Computed values

HSE gives interstitial hydrogen in Ca<sub>2</sub>MgO<sub>3</sub> [P-3m1, trigonal] a (+/−) charge transition level above the VBM of 4.00 eV and a (+/−) charge transition level below the CBM of 1.73 eV.